{"compound": "BN", "space_group": "P-6m2", "system": "neutral N vacancy (site 2 of 2), 36-atom cell", "method": "LDA", "net magnetic moment of the simulation cell (spin only) [μB]": 0.901, "maximum spin magnetic moment on a single atom [μB]": 0.182}
{"compound": "trigonal TiSnS₄", "space_group": "P3̄m1", "system": "Sb-for-Ti substitution (Sb_Ti), sublattice concentration 1/4", "method": "PBEsol0", "remark": "doubtful", "net magnetic moment of the simulation cell (spin only) [μB]": 0.500, "maximum spin magnetic moment on a single atom [μB]": 0.074}